Crystal; Space group; Functional; Remark; Energy of formation [eV/atom]
Pb5ZnSe6; C2/m; PET-OMat-S (machine-learned potential); -; -0.51
Mg4Pb3S6Se; R3m, no. 160; vdW-DF3-opt1; -; -1.01
OsCuC5N6O; I4mm, no. 107; SOGGA11; doubtful: it includes the strain energy of another functional's geometry; 0.36
ZrPd3Ge4; Pm, no. 6; r²SCAN; -; -0.38